First-principles data

Within PBE0, the Sn_Hf–V_Hf center in monoclinic HfO2 (remark: the host may rearrange around Sn_Hf–v_Hf(0); the host may rearrange around Sn_Hf–v_Hf(-1); Sn_Hf–v_Hf can rearrange into a lower defect) is found to have a transition level above valence band (0/-1) of 1.54 eV.

A (100)-oriented surface of tetragonal yttrium nickel silicide YNi6Si6 (space group #117) (top layer 2 Y, then Ni) was studied in r²SCAN, where its work function equals 3.45 eV.